Computed values

Calculations on the (11-20) surface of ZnGaAsS (space group R3m) (17.6 Å film) with r²SCAN yield an electron affinity (EA) of 3.7 eV.
Calculations on the (010) surface of Sc2S3 (space group C2/c) (16.3 Å film) with N12 yield an electron affinity (EA) of 4.2 eV.
Calculations on the (110) surface of SnSrS2 (space group Pmn21) (11.7 Å film) with optB86b-vdW yield an electron affinity (EA) of 3.0 eV.
Calculations on the (010) surface of BaTeI (space group Immm) (13.0 Å film) with PBEsol yield an electron affinity (EA) of 3.6 eV.
With r²SCAN, we obtain for the (010) surface of ZnSnPSb (space group Cc) (4.2 Å film) an electron affinity (EA) of 4.3 eV.
With HSE06+D3(BJ), we obtain for an isolated sheet of CaPS3 (space group C2/m) (1 layer) an electron affinity (EA) of 3.9 eV.
With r²SCAN, we obtain for the (100) surface of perovskite gadolinium indate (8.8 Å film) an electron affinity (EA) of 3.7 eV.
Calculations on the (100) surface of ordered Ga0.2Al0.8Sb (space group I-4m2) (6.5 Å film) with HSE06 yield an electron affinity (EA) of 4.7 eV.
Calculations on the (10-10) surface of CsMgBr3 (space group P63/mmc) (6.5 Å film) with LAK yield an electron affinity (EA) of 1.0 eV.
With HISS, we obtain for Br substituting for Se in a sheet of SnZnSSe (25% Br) (remark: doubtful) an electron affinity (EA) of 4.9 eV.
Calculations on the (111) surface of antifluorite dimagnesium germanide (14.7 Å film) with LDA yield an electron affinity (EA) of 2.7 eV.
With r2SCAN+D4, we obtain for the (11-20) surface of CsO3Br (space group R3m) (16.1 Å film) an electron affinity (EA) of 2.2 eV.
With TASK, we obtain for the (110) surface of chalcopyrite CdSiSb2 (6.7 Å film) an electron affinity (EA) of 4.5 eV.
Calculations on the (11-20) surface of CaSrNCl (space group R3m) (11.2 Å film) with r²SCAN yield an electron affinity (EA) of 1.3 eV.
Calculations on selenium on the bromine site in a sheet of Mn2CdBr6 (1 in 24) with GAM yield an electron affinity (EA) of 5.9 eV.
With PBEsol, we obtain for the (10-11) surface of SrAg2Te2 (space group P-3m1) (7.1 Å film) an electron affinity (EA) of 3.3 eV.
Calculations on an isolated sheet of ordered In0.5Ga0.5Cl3 with HSE06 yield an electron affinity (EA) of 3.6 eV.
With HSE06, we obtain for the (001) surface of pyrite-type SnN2 (7.6 Å film) an electron affinity (EA) of 3.4 eV.
Calculations on an isolated sheet of MgGeF4 (space group P1) (2 layers) with HLE16 yield an electron affinity (EA) of 2.4 eV.
Calculations on a neutral vacancy on the iodine sublattice (2-fold site) in a sheet of YI3 (yttrium(III) iodide) (32-atom cell) with HSE06 (remark: doubtful) yield an electron affinity (EA) of 3.5 eV.
Calculations on the (11-20) surface of Hf2CN4 (space group P-3m1) (8.8 Å film) with WC yield an electron affinity (EA) of 3.0 eV.
Calculations on the (010) surface of ordered In0.6Al0.4P (space group Cm) (4.0 Å film) with HSE06 yield an electron affinity (EA) of 3.4 eV.
Calculations on Br substituting for I in a sheet of AcPtI (25% Br) with r²SCAN (remark: doubtful) yield an electron affinity (EA) of 3.9 eV.
Calculations on a (010) film of MgCdHgS3 (about 8 Å thick ({100} on the underlying tetragonal axes)) with HISS yield an electron affinity (EA) of 3.9 eV.